crystal  space group  method  calculated E_gap [eV]
Mo1 Sc2  P4/nmm  r2SCAN  0.00